CrHfF₆ in I4/mmm
functional: r2SCAN meta-GGA
volume: 17.2 Å³/atom